Simulation summary

film of fcc Co(100) on Bi2SiO5(100)
functional: r2SCAN+rVV10
remark: this method failed a lab check: work of separation
work of separation (WoS): 1.79 J/m²

KGdZnSe3 [Cmcm, orthorhombic]
functional: r2SCAN+rVV10
Néel point: 2.9 K

La4N2Se3 [C2/c, monoclinic], Mn-for-La substitution, site 8f at 0.16 0.42 0.57
functional: r2SCAN+rVV10 with HSE06 band edges
remark: further charges may be stable
transition level ε(3+/2+) measured from the VBM: 0.39 eV

Rb2TcCl6 (rubidium hexachlorotechnetate) [Fm-3m, cubic]
functional: r2SCAN + SOC
orbital moment μL of Tc for spins parallel to the c axis: -0.019 μ_B
mL(Tc) with spins along the a direction: -0.019 μ_B

BaGeS2 [P21/c], electrons
functional: r2SCAN + SOC
(PF/τ)_max (300 K, abs(S) ≥ 100 μV/K): 10 ×10¹⁰ W/(m K² s)

Ba2Au2In [Cmmm, orthorhombic]
functional: r2SCAN
electric field gradient Vzz at Au: 28.5 ×10²¹ V/m²
Au-site field-gradient asymmetry parameter: 0.58

ZnIn2Se3S [P1]
functional: r2SCAN+rVV10
RMS atomic displacement (Zn, a axis, 298 K): 0.119 Å
root-mean-square displacement of zinc atoms along b at 298 K: 0.120 Å
square root of the c-axis mean-square displacement (MSD) of Zn at 298 K: 0.121 Å
RMS atomic displacement (In, a axis, 298 K): 0.117 Å
root-mean-square displacement of indium atoms along b at 298 K: 0.116 Å
square root of the c-axis mean-square displacement (MSD) of In at 298 K: 0.112 Å

NbN/Si(110) stack
functional: r2SCAN
interfacial energy σ: 0.87 J/m²